Simulation summary

- In2Al3Sb5 (R3m): HISS computed energy gap 1.65 eV